B-V$_2$O$_5$, element: H by r2SCAN+U => gravimetric capacity when filled with H 147 mAh/g, maximum lattice strain upon complete hydrogen intercalation 2.8 %
Cd2Mn3O8 (C2/m) by r2SCAN+U => gravimetric capacity when filled with H 103 mAh/g, maximum lattice strain upon complete hydrogen intercalation 9.0 %
manganese rhodium oxide (Mn$_2$RhO$_6$) (C2/m), element: H by r2SCAN+U => gravimetric capacity when filled with H 87 mAh/g, maximum lattice strain upon complete hydrogen intercalation 2.0 %